C10H24GaN3 in P-1; r²SCAN+rVV10; elastic constant (C44): 9.3 GPa; elastic constant (C55): 5.7 GPa; elastic constant (C66): 6.9 GPa; elastic constant (C14): 0.0 GPa; elastic constant (C15): 0.9 GPa; elastic constant (C16): 0.7 GPa
CH4LiO3P in P21/c; r²SCAN+rVV10; elastic constant (C44): 12.7 GPa; elastic constant (C55): 5.8 GPa; elastic constant (C66): 6.0 GPa; elastic constant (C15): -0.4 GPa; elastic constant (C25): -1.4 GPa; elastic constant (C35): -1.7 GPa
Sr3In4Sn2 in C2/m; r2SCAN; elastic constant (C46): -0.2 GPa
ScTe2 in C2/m; r²SCAN+rVV10; elastic constant (C46): 16.3 GPa